Computed values

Calculations on Mo2TiSe3Te3 [No. 8] with LDA yield an electronic DOS in a window of about ±0.4 eV centered on the Fermi energy of 0.403 states/eV per atom.